| crystal | symmetry | case | theory | remark | result | measured |
|---|---|---|---|---|---|---|
| ordered Ta1.75Nb0.25C | Pm | - | rev-vdW-DF2 | doubtful: it includes the strain energy of another functional's geometry | ΔEf -0.64 eV per atom | - |
| Cu4Cd2SnSiS2Se6 | Cm | +3% uniaxial strain along [001], other dimensions held | SevenNet-l3i5 (machine-learned potential) | - | strain energy 5.509 meV per atom; uniaxial stress (tension positive) 2.472 GPa | - |
| GaP5 | C2/c | at 6 GPa | rev-vdW-DF2 | - | calculated VBM–CBM gap 0.00 eV | - |
| wurtzite CdSe | - | -2.4% [1-100] uniaxial strain | mBJ | - | calculated Eg^dir 1.883 eV | unstrained CdSe (α, P63mc): band gap 1.74 eV (298 K) |
| MgCoNi3O8 | R-3m | -1.5% biaxial strain parallel to (11-20) | HISS | - | calculated VBM–CBM gap 0.00 eV | - |
| matlockite-type BaFI | P4/nmm | - | PBEsol | - | calculated VBM–CBM gap 3.76 eV | - |
| Ru2FeAl | Fm-3m | spins tetrahedral | r2SCAN | doubtful | ΔE vs. the FM-start solution 103.4 meV per Fe atom | - |
| MnAu3Cd | P21/m | - | HSE06 | - | volume 17.9 Å³ per atom | - |
| MgHgCdS3 | P3m1 | - | PBEsol | - | crystal density 4.944 g/cm3; average nearest-neighbour interatomic distance 2.491 Å; a-axis lattice constant 4.104 Å; unit-cell edge length c 19.96 Å; ⟨dNN⟩ (Cd site, 4-fold coordination) 2.522 Å | - |
| Sn4S5Te3 | P3m1 | - | r2SCAN+rVV10 | - | near-Fermi-level density of states (DOS, window half-width ≈ 0.4 eV) 0.244 states/eV per atom | - |
| Be2HgZnSeTe3 | Pmm2 | - | PBEsol | - | Debye temperature from elastic constants 237.5 K | - |
| EuCu4P3 | P4/mmm | - | r2SCAN | - | magnetization M 0.84 μB/atom | - |
| SnZn5Se2Te4 | P3m1 | - | PBEsol0 | - | calculated VBM–CBM gap 1.08 eV | - |
| YNb2Al4 | I4/mmm | - | WC | - | near-Fermi-level density of states (DOS, window half-width ≈ 0.2 eV) 0.557 states/eV per atom | - |
| CaNi5AlGa | Cmcm | - | PET-OMat-S (machine-learned potential) | - | arithmetic mean of the Voigt and Reuss shear moduli 29.80 GPa; Hill-averaged Young's modulus 81.97 GPa; VRH Poisson's ratio 0.376; polycrystalline P-wave velocity 4.719 km/s; speed of sound (shear waves, polycrystal) 2.107 km/s; Debye temperature from elastic constants 298.7 K | - |
| Ti2AuAl | I4/mmm | on the lattice of Hf2AuAl | SCAN+rVV10 | - | magnetization M 0.48 μB/atom | - |
| Fe5Te4 | I4/m | - | MACE-MPA-0 (machine-learned potential) | - | volume 20.1 Å³ per atom | - |
| Pt4Co4Ga | I4/mmm | - | MACE-MPA-0 (machine-learned potential) | - | second-order elastic constant C44 128.2 GPa; VRH Poisson's ratio 0.314; polycrystalline P-wave velocity 4.771 km/s; speed of sound (shear waves, polycrystal) 2.486 km/s; Debye temperature from elastic constants 347.0 K | - |
| Zr6PdBi2 | P-62m | - | r2SCAN | - | frequency of the lowest Γ-point optical mode (negative values denote imaginary frequencies) 82.56 cm^-1 | - |
| CrBrI2 | Amm2 | - | LDA | not the ground state | largest local spin magnetic moment μ_spin 3.317 μ_B | - |
| Sr2Cu6Sn | C2/m | - | PBEsol | without LO-TO splitting | highest optical phonon frequency at Γ 211 cm^-1 | - |
| Hg2MgZnSe4 | Aem2 | - | HSE06 | - | ΔEf -0.72 eV per atom | - |
| CoFe7B4 | Amm2 | at 9 GPa | PBEsol | - | longest Fe bond length in the first coordination shell 2.623 Å; relative volume change -3.236 % | - |
| C13H11Br2N2Sb | Cm | +2% biaxial (001) strain at constant perpendicular cell length | LDA | doubtful | CBM effective mass 4.19 m_0 | - |